First-principles data

Crystal & Functional & Remark & Result \\
\hline
a-La-Si-Hf-O (cation ratio La:Si:Hf = 58:24:18) & r²SCAN with HSE06's shift & a learned potential made the glass & calculated optical band gap E$_g$ from the Tauc plot 5.596 eV; real part of the refractive index at 633 nm 1.947 \\
a-Si$_{25.9}$Ca$_{10.9}$B$_5$O$_{34.4}$N$_{23.9}$ & r²SCAN with HSE06's shift & a learned potential made the glass & calculated optical band gap E$_g$ from the Tauc plot 5.209 eV; real part of the refractive index at 633 nm 1.758 \\
amorphous Al77Si17Ca6 oxide & r²SCAN with HSE06's shift & a learned potential made the glass & calculated optical band gap E$_g$ from the Tauc plot 5.747 eV; real part of the refractive index at 633 nm 1.641 \\
amorphous Si55B40Al5 oxide & r²SCAN with HSE06's shift & a learned potential made the glass & calculated optical band gap E$_g$ from the Tauc plot 8.001 eV; real part of the refractive index at 633 nm 1.465 \\
a-Al-Zr-Hf-Te-O (cation ratio Al:Zr:Hf:Te = 40:27:22:11) & r²SCAN with HSE06's shift & a learned potential made the glass & calculated optical band gap E$_g$ from the Tauc plot 4.727 eV; real part of the refractive index at 633 nm 1.994 \\
a-Se-Ge-In (27 at.% Ge and 18 at.% In, balance Se) & r²SCAN with HSE06's shift & a learned potential made the glass; this method failed a lab check: Tauc gap, between like materials & calculated optical band gap E$_g$ from the Tauc plot 1.041 eV \\
amorphous Hf74Ta26 oxide & r²SCAN with HSE06's shift & a learned potential made the glass & calculated optical band gap E$_g$ from the Tauc plot 4.899 eV; real part of the refractive index at 633 nm 2.144 \\
amorphous Ge13Te60Se27 & r²SCAN with HSE06's shift & a learned potential made the glass; this method failed a lab check: Tauc gap, between like materials & calculated optical band gap E$_g$ from the Tauc plot 0.831 eV \\
a-Al-Ti-Sr-Hf-O (cation ratio Al:Ti:Sr:Hf = 60:20:13:7) & r²SCAN with HSE06's shift & a learned potential made the glass & calculated optical band gap E$_g$ from the Tauc plot 4.494 eV; real part of the refractive index at 633 nm 1.856 \\
a-Si-P-O (cation ratio Si:P = 73:27) & r²SCAN with HSE06's shift & a learned potential made the glass & calculated optical band gap E$_g$ from the Tauc plot 7.648 eV; real part of the refractive index at 633 nm 1.489 \\
a-Si-Mg-O (cation ratio Si:Mg = 65:35) & r²SCAN with HSE06's shift & a learned potential made the glass & calculated optical band gap E$_g$ from the Tauc plot 6.259 eV; real part of the refractive index at 633 nm 1.557 \\
a-Te-S-Ge (38 at.% S and 9 at.% Ge, balance Te) & r²SCAN with HSE06's shift & a learned potential made the glass; this method failed a lab check: Tauc gap, between like materials & calculated optical band gap E$_g$ from the Tauc plot 0.798 eV \\
a-Mg-Al-Si-O (cation ratio Mg:Al:Si = 36:33:31) & r²SCAN with HSE06's shift & a learned potential made the glass & calculated optical band gap E$_g$ from the Tauc plot 5.722 eV; real part of the refractive index at 633 nm 1.622 \\
amorphous Hf53Sc47 oxide & r²SCAN with HSE06's shift & a learned potential made the glass & calculated optical band gap E$_g$ from the Tauc plot 5.434 eV; real part of the refractive index at 633 nm 2.086 \\
a-Hf$_{24.1}$Al$_{16}$O$_{35.3}$N$_{24.6}$ & r²SCAN with HSE06's shift & a learned potential made the glass & calculated optical band gap E$_g$ from the Tauc plot 3.821 eV; real part of the refractive index at 633 nm 2.231 \\
amorphous Hf30Zr25Ti23Al22 oxide & r²SCAN with HSE06's shift & a learned potential made the glass & calculated optical band gap E$_g$ from the Tauc plot 4.424 eV; real part of the refractive index at 633 nm 2.116 \\